Calculated properties

compound, space group, case, functional, remark, substitution energy [eV]
Cs₃YF₆, "P1̄, no. 2", "substitutional Se impurity at the F site (Se_F) (site 1 of 3), 1 in 18", PBEsol, -, 5.26
TaSn2SSe5, P3m1, "Ga substituting for Sn (next to 6 Se), 1 in 8", MACE-MPA-0 (machine-learned potential), doubtful: it includes the strain energy of another functional's geometry, 0.03
TiNb₂WC₂, "Pm, no. 6", "substitutional Si impurity at the C site (Si_C) (next to 5 Nb and 1 Ti), 1 in 8", r2SCAN+D3(BJ), doubtful: it includes the strain energy of another functional's geometry, 3.51
2H-TaS2, P63/mmc, "Ge substituting for S, 1 in 16", vdW-DF3-opt1, doubtful: it includes the strain energy of another functional's geometry, 2.82
La₂MoO₆, "I4₁/acd, no. 142", "substitutional Cu impurity at the Mo site (Cu_Mo), 1 in 4", r2SCAN, -, 11.58
Ca₂CrTaO₆, "C2/m, no. 12", "substitutional Pb impurity at the Cr site (Pb_Cr), 1 in 4", N12, not the ground state; doubtful: it includes the strain energy of another functional's geometry, 4.87
MoN, P3m1, "Re substituting for Mo, 1 in 18", HSE06, -, 1.94
magnesium selenide, "P4₂/mnm, no. 136", "substitutional P impurity at the Se site (P_Se), 1 in 16", HSE06, -, 3.02
TiIrGe, "P6̄2c, no. 190", "substitutional Pb impurity at the Ge site (Pb_Ge), 1 in 12", SCAN+rVV10, doubtful: it includes the strain energy of another functional's geometry, 1.93
LiBa₄Sb₃O₁₂, "Im3̄m, no. 229", "substitutional Y impurity at the Ba site (Y_Ba), 1 in 8", r2SCAN, -, 0.32
vysotskite (palladium sulfide), -, "substitutional Ca impurity at the Pd site (Ca_Pd) (site 3 of 3), 1 in 16", r2SCAN, -, -2.60
Hg₅ZnTe₆, "P3m1, no. 156", "substitutional In impurity at the Hg site (In_Hg) (site 3 of 5), 1 in 15", HSE06, doubtful: it includes the strain energy of another functional's geometry, 0.15
Y₂IrRh, "Fm3̄m, no. 225", "substitutional Pt impurity at the Ir site (Pt_Ir), 1 in 8", optB88-vdW, doubtful: it includes the strain energy of another functional's geometry, -0.70
MgNi₂P₂, "I4/mmm, no. 139", "substitutional Mn impurity at the Ni site (Mn_Ni), 1 in 10", PBEsol, -, 0.00
ordered HgSe₀.₂₅Te₀.₇₅, "Pmn2₁, no. 31", "substitutional Cl impurity at the Se site (Cl_Se), 1 in 4", mBEEF, doubtful: it includes the strain energy of another functional's geometry, -0.44
IrCo₂NiAl₄, "R3̄m, no. 166", "substitutional Zn impurity at the Al site (Zn_Al) (next to 6 Al, 4 Co, 3 Ir and 1 Ni), 1 in 16", PET-OMat-S (machine-learned potential), -, 1.12
TiPd₂, "I4/mmm, no. 139", "substitutional In impurity at the Pd site (In_Pd), 1 in 18", r2SCAN+rVV10+SOC, -, -0.24
BaPd₅, "P6/mmm, no. 191", "substitutional Ag impurity at the Pd site (Ag_Pd) (6-fold site), 1 in 30", r2SCAN+SOC, doubtful: it includes the strain energy of another functional's geometry, 0.03
LTO lanthanum cuprate, -, "substitutional Sr impurity at the La site (Sr_La), 1 in 8", vdW-DF2, doubtful: it includes the strain energy of another functional's geometry, 2.19
Ir₃Cu₄Al₃, "P1̄, no. 2", "substitutional Ag impurity at the Cu site (Ag_Cu) (next to 4 Al, 4 Cu and 3 Ir), 1 in 12", r2SCAN, -, 0.47
orthorhombic silicon diselenide, -, "substitutional W impurity at the Si site (W_Si), 1 in 16", rVV10, -, 2.09
CaMgAl₄, "F4̄3m, no. 216", "substitutional Sr impurity at the Ca site (Sr_Ca), 1 in 8", vdW-DF-cx, doubtful: it includes the strain energy of another functional's geometry, 0.21
Hf₅TiC₃N₃, "P3m1, no. 156", "substitutional Si impurity at the C site (Si_C) (site 1 of 3), 1 in 9", SevenNet-l3i5 (machine-learned potential), -, 2.47
Pb3SSeTe, C2/m, "Cl substituting for S, 1 in 6", optPBE-vdW, doubtful: it includes the strain energy of another functional's geometry, -0.41